DFT results

crystal & case & method & remark & result \\
\hline
Ge(110) surface with each topmost Ge atom bonded to one H atom & etch step (*Ge)(*GeH)2Ge• + BCl3(g) → (*Ge)(*GeH)2GeCl + BCl2(g) (the dangling bond taking Cl from BCl3), 1.36 nm² surface cell & HSE06-D3(BJ)//r2SCAN+rVV10 & its k-points omit Γ, so the gap may be too wide & calculated Eg of the thin slab before reaction, surface states included 1.14 eV; E_HOMO (slab, before reaction, vs. vacuum) -5.04 eV; lowest unoccupied level of the slab relative to the vacuum level before reaction -3.90 eV; calculated gap between the highest occupied and lowest unoccupied levels of the thin slab at the TS, including surface states 2.33 eV; calculated Eg (thin slab with surface states, after the step, any gaseous product desorbed) 2.47 eV; highest occupied energy level of the slab relative to vacuum after the reaction step and removal of any gaseous product -5.38 eV \\
α-cristobalite SiO2(101) at a hydroxyl coverage of 4.9 nm⁻² (one OH per silanol Si) & reaction Y-O-H* + InMe3 → Y-O-InMe2* + CH4 (next cycle's ligand exchange; following O-H* + YCp3 → O-Y(C5H5)2* + CpH and then O-Y(C5H5)2* + H2O → O-Y(C5H5)(OH)* + CpH and then O-Y(C5H5)(OH)* + H2O → O-Y(OH)2* + CpH; the grafted Y is bonded to three O and one OH of the surface), 1.63 nm² supercell & HSE06-D3(BJ)//r2SCAN+rVV10 & a surface group had already gained or lost an atom, unlike in the equation; the reference surface relaxed to a lower form; the starting fragment isn't quite the equation's & calculated thin-slab Eg including surface states prior to reaction 6.21 eV; pre-reaction HOMO level of the slab relative to E_vac -7.60 eV; slab LUMO energy relative to vacuum before the reaction step -1.39 eV; calculated gap between the highest occupied and lowest unoccupied levels of the thin slab at the transition state (surface states included) 4.42 eV; calculated post-reaction bandgap of the thin slab with surface states included and any volatile product desorbed 4.86 eV; highest occupied level of the slab relative to the vacuum level after the reaction and removal of any gaseous product -6.47 eV \\
amorphous Si3N4 slab bearing 4.3 NH2 and 4.3 NH per square nanometer of surface & etch step (*N)Si(OH)3 + H2O(g) → *NH + Si(OH)4(g) (H2O breaking the last Si-N back bond, with a neighbouring group of the surface as the proton's relay; once the site has reacted with 2 H2O), initial d(Si-O) = 1.62, 1.64, 1.64 Å and d(Si-N) = 1.75 Å at the reacting Si, 1.75 Å bond broken, cell area 1.16 nm² & HSE06-D3(BJ)//r2SCAN+rVV10 & its edge-sharing tetrahedra may be unusually reactive; one patch of a glass that a learned potential made; one site of one small amorphous model; the surface is metastable, as it has a lower form & calculated Eg (thin slab with surface states, after the step, any gaseous product desorbed) 4.46 eV; highest occupied energy level of the slab relative to vacuum after the reaction step and removal of any gaseous product -5.30 eV; vacuum-referenced energy of the slab's lowest unoccupied state after reaction and desorption of any volatile product -0.84 eV \\
Si(111) surface with each topmost Si atom bonded to one Cl atom & etch step (*Si)3SiCl + H2O(g) → (*Si)3Si(OH) + HCl(g) (H2O replacing Cl), 1.15 nm² surface cell & r2SCAN+rVV10 & its k-points omit Γ, so the gap may be too wide & calculated Eg of the thin slab before reaction, surface states included 1.32 eV; calculated Eg (thin slab with surface states, after the step, any gaseous product desorbed) 1.32 eV \\
(10-10)-oriented AlN surface, otherwise free of adsorbates & reaction N2H4(g) + H* → N2H3* + H2(g) (exchange with a surface group; the molecule's H atom bonds to the surface group's H atom, and the rest of the molecule stays on the surface) at a surface Al atom, 1.23 nm² supercell & HSE06-D3(BJ)//r2SCAN+rVV10 & its k-points omit Γ, so the gap may be too wide; the saddle covers only a later part of the step; the saddle may be that of another motion & calculated gap between the highest occupied and lowest unoccupied levels of the thin slab at the transition state (surface states included) 4.10 eV \\
bare a-InGaZnO4 & reaction AlMe2(OiPr) → AlMe(OiPr)* + Me* (dissociative adsorption), 1.16 nm² supercell & HSE06-D3(BJ)//r2SCAN+rVV10 & one patch of a glass that a learned potential made & calculated thin-slab Eg including surface states prior to reaction 2.99 eV; pre-reaction HOMO level of the slab relative to E_vac -8.03 eV; slab LUMO energy relative to vacuum before the reaction step -5.04 eV; calculated gap between the highest occupied and lowest unoccupied levels of the thin slab at the transition state (surface states included) 2.68 eV; calculated thin-slab band gap including surface states with the products adsorbed 2.96 eV \\
(100) surface of Si0.5Ge0.5 in the 2×1 reconstruction with one H at each end of every dimer & etch step (*Si)Si(OH)3 + H2O(g) → *SiH + Si(OH)4(g) (H2O breaking the last Si-Si back bond; once the site has reacted with 2 H2O), Si site with initial bond lengths Si–O 1.63, 1.64, 1.64 Å and Si–Si 2.35 Å, 2.35 Å bond cleaved, 1.22 nm² cell & HSE06-D3(BJ)//r2SCAN+rVV10 & its k-points omit Γ, so the gap may be too wide; may include the relief of strain in an etched pit; one random arrangement of the alloy & calculated Eg (thin slab with surface states, after the step, any gaseous product desorbed) 2.23 eV; highest occupied energy level of the slab relative to vacuum after the reaction step and removal of any gaseous product -5.28 eV; vacuum-referenced energy of the slab's lowest unoccupied state after reaction and desorption of any volatile product -3.05 eV \\